Computed values

Task: estimate the RPA@r²SCAN result for ScPtAs (F4̄3m).
Answer: E_f -1.17 eV atom⁻¹

Task: estimate the HSE06 hybrid DFT result for K₂CdSiSe₄ (I4̄2m).
Answer: E_f -0.98 eV atom⁻¹

Task: estimate the r2SCAN meta-GGA result for Ta₂WAl₃ (R3̄m).
Answer: E_f -0.22 eV atom⁻¹

Q: What does SevenNet-0 (machine-learned potential) give for LiYPdPb (F4̄3m)?
A: The E_f is -0.62 eV atom⁻¹.

Task: estimate the DFT (PBEsol) result for Zr₄Fe₂Pd₂Bi₃Sb (C2).
Answer: E_f -0.55 eV atom⁻¹

Task: estimate the optPBE-vdW result for Hg₃Be₂Se₅ (R3m).
Answer: E_f -0.28 eV atom⁻¹

Task: estimate the HSE06 hybrid DFT result for HfNiSi2 (P4/nmm).
Answer: E_f -0.63 eV atom⁻¹

Task: estimate the HSE06 hybrid DFT result for BaCe2Se3 (P-3m1) (remark: doubtful).
Answer: E_f -2.14 eV atom⁻¹

Q: What does DFT-LDA give for Ba₂AgAs (Fm3̄m) (remark: doubtful: it includes the strain energy of another functional's geometry)?
A: The E_f is -0.70 eV atom⁻¹.

Q: What does HSE06 hybrid DFT give for Ag₂CdPbO₄ (I4̄2m)?
A: The E_f is -0.46 eV atom⁻¹.

Q: What does DFT-LDA give for InHfF5 (Imm2) (remark: doubtful: it includes the strain energy of another functional's geometry)?
A: The E_f is -3.25 eV atom⁻¹.

Q: What does DFT-LDA give for GaB₄P₄Sb (I4̄)?
A: The E_f is -0.20 eV atom⁻¹.

Task: estimate the HSE06 hybrid DFT result for ordered Hg₀.₂₅Mg₀.₂₅Zn₀.₅Se₀.₂₅Te₀.₇₅ (Pm).
Answer: E_f -0.65 eV atom⁻¹

Q: What does DFT-LDA give for BaW₂Se₆ (C2/m) (remark: doubtful: it includes the strain energy of another functional's geometry)?
A: The E_f is -0.60 eV atom⁻¹.

Q: What does r2SCAN meta-GGA give for BaErB₂O₆ (R3̄)?
A: The E_f is -2.94 eV atom⁻¹.

Q: What does r²SCAN+D3(BJ)-ATM give for Y₃PtZn₂ (P3̄m1)?
A: The E_f is -0.72 eV atom⁻¹.